Simulation summary

1. anatase TiO2(101) with 3.4 HCl per nm² adsorbed on the clean surface, surface area of 1.16 nm² per cell: r2SCAN+rVV10 (remark: from a provisional projection) mean Cl-Ti ICOHP (added Cl bonded to 1 Ti) -4.24 eV, mean Cl-Ti bond order ICOBI (added Cl bonded to 1 Ti) 0.87
2. initially bare TiN(100), after adsorbing 16.8 Cl per nm², 0.71 nm² cell: r2SCAN+rVV10 (remark: a rebuilt layer, which a real surface needn't reach; from a provisional projection; the slab may be too thin) mean Cl-Ti ICOHP (added Cl bonded to 1 Ti) -4.89 eV, mean Cl-Ti bond order ICOBI (added Cl bonded to 1 Ti) 1.08